Calculated properties

Formula & Symmetry & Method & Result \\
\hline
CoRhTeO6 & P-31c & r2SCAN+U & average Bader charge of Co 1.53 e; average Bader charge of Rh 1.62 e; average Bader charge of Te 3.34 e; average Bader charge of O -1.08 e \\
CaIrGa4 & Pmma & r²SCAN & average Bader charge of Ca 1.37 e; average Bader charge of Ir -1.52 e; average Bader charge of Ga 0.04 e \\
ScOI & C2/m & r2SCAN+rVV10 & average Bader charge of Sc 2.02 e; average Bader charge of O -1.36 e; average Bader charge of I -0.65 e \\
Pb & Im-3m & r²SCAN & average Bader charge of Pb 0.00 e \\
Mg$_{3}$Mn$_{2}$Ga & Fd-3m, cubic & r²SCAN & average Bader charge of Mg 1.32 e; average Bader charge of Mn -1.31 e; average Bader charge of Ga -1.34 e \\
Ag$_{4}$TeCl$_{2}$ & Cc, monoclinic & r2SCAN+rVV10 & average Bader charge of Ag 0.34 e; average Bader charge of Te -0.16 e; average Bader charge of Cl -0.60 e \\
Ba$_{2}$CeBe$_{2}$As$_{4}$ & C2/m, monoclinic & r2SCAN+rVV10 & average Bader charge of Ba 1.32 e; average Bader charge of Ce 1.63 e; average Bader charge of Be 1.52 e; average Bader charge of As -1.82 e \\
BaAu$_{2}$SbSe$_{4}$ & I222, orthorhombic & r2SCAN+rVV10 & average Bader charge of Ba 1.52 e; average Bader charge of Au -0.05 e; average Bader charge of Sb 1.02 e; average Bader charge of Se -0.61 e \\
RbAuTe$_{4}$ & C2/c, monoclinic & r2SCAN+rVV10 & average Bader charge of Rb 0.81 e; average Bader charge of Au -0.29 e; average Bader charge of Te -0.13 e \\
BiCdF$_{6}$ & P-31c, trigonal & r²SCAN & average Bader charge of Bi 2.58 e; average Bader charge of Cd 1.57 e; average Bader charge of F -0.69 e \\
ordered Rb$_{0.5}$K$_{0.5}$NO$_{3}$ & C2/c, no. 15 & r²SCAN & average Bader charge of Rb 0.91 e; average Bader charge of K 0.90 e; average Bader charge of N 0.88 e; average Bader charge of O -0.60 e \\
LiAuO$_{2}$ & I4$_{1}$22, tetragonal & r²SCAN & average Bader charge of Li 0.90 e; average Bader charge of Au 1.11 e; average Bader charge of O -1.01 e \\
Rb$_{2}$B$_{2}$P$_{2}$O$_{9}$ & P-1, triclinic & r²SCAN & average Bader charge of Rb 0.90 e; average Bader charge of B 2.47 e; average Bader charge of P 3.88 e; average Bader charge of O -1.61 e \\
Ca$_{3}$Mg$_{4}$Ga$_{4}$ & Immm, orthorhombic & r²SCAN & average Bader charge of Ca 1.34 e; average Bader charge of Mg 1.34 e; average Bader charge of Ga -2.35 e \\
Mg$_{2}$ScTa$_{3}$N$_{6}$ & C2/m, monoclinic & r²SCAN & average Bader charge of Mg 1.73 e; average Bader charge of Sc 1.81 e; average Bader charge of Ta 2.16 e; average Bader charge of N -1.96 e \\
Sc$_{2}$Ni$_{2}$Sn$_{3}$ & Cmcm, orthorhombic & r²SCAN & average Bader charge of Sc 1.50 e; average Bader charge of Ni -0.57 e; average Bader charge of Sn -0.61 e \\
BaIn$_{3}$Bi & I4mm, tetragonal & r2SCAN+rVV10 & average Bader charge of Ba 1.28 e; average Bader charge of In -0.16 e; average Bader charge of Bi -0.81 e \\
Na$_{5}$LiNi$_{2}$(CO$_{3}$)$_{2}$(PO$_{4}$)$_{2}$ & Pm, monoclinic & r2SCAN+U & average Bader charge of Na 0.89 e; average Bader charge of Li 0.91 e; average Bader charge of Ni 1.39 e; average Bader charge of C 2.34 e; average Bader charge of P 3.86 e; average Bader charge of O -1.47 e \\
V$_{4}$GeC$_{2}$S & P-6m2, hexagonal & r²SCAN & average Bader charge of V 1.37 e; average Bader charge of Ge -0.77 e; average Bader charge of C -1.77 e; average Bader charge of S -1.15 e \\
NiIr$_{3}$Zn$_{4}$ & I4/mmm, tetragonal & r²SCAN & average Bader charge of Ni 0.00 e; average Bader charge of Ir -0.72 e; average Bader charge of Zn 0.54 e \\
LaMgCu2Ga2 & P-3m1 & r²SCAN & average Bader charge of La 1.48 e; average Bader charge of Mg 1.58 e; average Bader charge of Cu -0.83 e; average Bader charge of Ga -0.70 e \\
Na$_{3}$IrF$_{6}$ & P2$_{1}$/c, monoclinic & r²SCAN & average Bader charge of Na 0.91 e; average Bader charge of Ir 1.70 e; average Bader charge of F -0.74 e \\
Y$_{3}$Ni$_{19}$B$_{10}$ & C2/m, monoclinic & r²SCAN & average Bader charge of Y 1.75 e; average Bader charge of Ni -0.10 e; average Bader charge of B -0.33 e \\
CoNi$_{5}$ & Cmmm, orthorhombic & r²SCAN & average Bader charge of Co 0.22 e; average Bader charge of Ni -0.04 e \\
Rb$_{3}$Nd$_{2}$TbS$_{6}$ & C2/m, monoclinic & r2SCAN+rVV10 & average Bader charge of Rb 0.80 e; average Bader charge of Nd 1.96 e; average Bader charge of Tb 1.97 e; average Bader charge of S -1.38 e \\
MoFeNiPt & I-4m2 & r²SCAN & average Bader charge of Mo 0.77 e; average Bader charge of Fe 0.40 e; average Bader charge of Ni -0.10 e; average Bader charge of Pt -1.08 e \\
Y$_{7}$PdBr$_{12}$ & R-3, rhombohedral & r2SCAN+rVV10 & average Bader charge of Y 1.79 e; average Bader charge of Pd -3.16 e; average Bader charge of Br -0.78 e \\
Y$_{3}$Se & R-3m, rhombohedral & r2SCAN+rVV10 & average Bader charge of Se -1.56 e \\
Sr$_{2}$YbAmO$_{6}$ & P2$_{1}$/c, monoclinic & r²SCAN & average Bader charge of Sr 1.61 e; average Bader charge of Yb 2.13 e; average Bader charge of Am 2.40 e; average Bader charge of O -1.29 e \\
Na$_{2}$Ba$_{6}$Mn$_{2}$Ta$_{2}$O$_{17}$ & P-3m1, trigonal & r2SCAN+U & average Bader charge of Na 0.87 e; average Bader charge of Ba 1.61 e; average Bader charge of Mn 1.94 e; average Bader charge of Ta 2.93 e; average Bader charge of O -1.24 e \\
Cs$_{3}$TcN$_{3}$ & C2/m, monoclinic & r2SCAN+rVV10 & average Bader charge of Cs 0.76 e; average Bader charge of Tc 1.64 e; average Bader charge of N -1.31 e \\
Ag$_{3}$(PF$_{6}$)F$_{2}$ & C222, orthorhombic & r2SCAN+rVV10 & average Bader charge of Ag 0.75 e; average Bader charge of P 3.99 e; average Bader charge of F -0.78 e \\